Calculated properties

crystal; case; theory; remark; net growth per cycle of copper at a deposition temperature of 400 °C [atoms/nm²]
thermal ALD of CuAl2 on Al-terminated θ-CuAl2(001) from Cu(P(CH3)3)(acac), then AlH3(N(CH3)3); doses: 10 Pa for 2 s then 100 Pa for 10 s, with 5 s purges, acac: acetylacetonate; a mean-field microkinetic model on rev-vdW-DF2 (worse than guessing on published processes); "this model missed its lab check; the precursor already loosens a ligand as it lands; the model has no sink for the precursor's carbon, so any that stays limits growth; saturation is unsure, as dense layers rebuild the surface; the cycles deposit an excess of the co-reactant's metal, with solid Al2O3 favoured; the co-reactant alone keeps depositing its own metal"; 0.031